DFT results

perovskite SrZrO3 with 1 Sc substituting for Zr and 1 H interstitial per 8 formula units, lowest arrangement found, stress-free, space group P1, pseudocubic axes a ≤ b ≤ c by DFT (LDA) (remark: the same calculation in PBEsol on the r2SCAN+rVV10 structure missed its lab check) → high-frequency dielectric constant along a 4.63, bb component of the electronic dielectric tensor 4.62, ε∞ along c 4.54